Calculated properties

FeCo3Pd [No. 1], P1-type ordering; EAM (force field); polycrystalline shear wave velocity: 2.282 km/s; elastic-constant Debye temperature TD: 333.6 K
InPd4BiSb2 [No. 1]; PET-OMat-S (machine-learned potential); polycrystalline shear wave velocity: 1.551 km/s; elastic-constant Debye temperature TD: 187.6 K
Ba3CaTe2Se2 [No. 46]; PET-MAD-S 1.6 (machine-learned potential); polycrystalline shear wave velocity: 2.130 km/s; elastic-constant Debye temperature TD: 211.1 K
CdPb4Se3Te2 [No. 8]; r2SCAN; polycrystalline shear wave velocity: 1.649 km/s; elastic-constant Debye temperature TD: 176.3 K